PBE run on In3GaN4 in Pm finished: lattice parameter a = 5.658 Å, cell length b = 3.484 Å, c-axis lattice parameter = 6.065 Å, crystal density = 6.531 g/cc, mean nearest-neighbour (NN) spacing = 2.075 Å, interaxial angle β in the conventional cell = 90.07 deg
PET-OMat-S (machine-learned potential) run on rhombohedral Ga2Cu2Pt in R3m finished: bulk modulus K = 116 GPa